Calculated properties

Formula & System & Functional & Remark & Result \\
\hline
hexafluoroacetylacetone (enol) adsorbed on bare Si(100), with buckled dimers (p(2×2)) & intact molecule, surface coverage 0.85 nm^-2 & r2SCAN+rVV10 & - & net Bader charge on the adsorbate -1.61 e; vacuum level shift on adsorption 0.03 eV \\
N2H4 adsorbed on Cl-precovered Ru(0001) with 6.9 Cl atoms per nm² & supercell area of 1.02 nm² & rev-vdW-DF2 & - & net Bader charge on the adsorbate 0.29 e; work function change on adsorption -0.49 eV; highest harmonic wavenumber of the adsorbate 3306 cm-1 \\
AlMe3 adsorbed on α-cristobalite SiO2(101) with 4.9 NH2 per nm² & intact molecule, surface coverage 0.61 nm^-2 & r2SCAN+rVV10 & the surface is metastable, as it has a lower form & net Bader charge on the adsorbate -0.01 e; vacuum level shift on adsorption 0.98 eV \\
SiH on Mo(110) & - & rev-vdW-DF2 & - & net Bader charge on the adsorbate -0.33 e; work function change on adsorption (one adsorbate per 1.12 nm²) 0.04 eV; highest harmonic wavenumber of the adsorbate 2080 cm-1 \\
CCHCHCHCO adsorbed on O-precovered Rh(111) with 7.9 O atoms per nm² & supercell area of 1.01 nm² & rev-vdW-DF2 & the layer rearranges into a higher form than its reference, and a lower one may exist; the search may have missed a lower arrangement of the layer & net Bader charge on the adsorbate -0.24 e; work function change on adsorption -0.61 eV; highest harmonic wavenumber of the adsorbate 3052 cm-1 \\